* Ca₂In₂S₅ (space group P3̄m1, no. 164): rVV10 mean electron effective mass 0.17 electron masses
* Ba3CaTe2Se2 (space group Cmmm): hybrid DFT (HSE06) (remark: doubtful) mean electron effective mass 0.38 electron masses
* NaRaIrH₆ (space group F4̄3m, no. 216): HLE17 mean electron effective mass 0.84 electron masses
* YSc₂Al₂N₅ (space group C2/m, no. 12): DFT (PBEsol) (remark: doubtful) mean electron effective mass 0.36 electron masses